Formula & Space group & Case & Theory & Substitution energy E_sub [eV] \\
\hline
Ca3Mg7Zn2 & R-3m & point defect Au_Zn, substitution level 1/8 & PET-OMAD-S (machine-learned potential) & -1.1 \\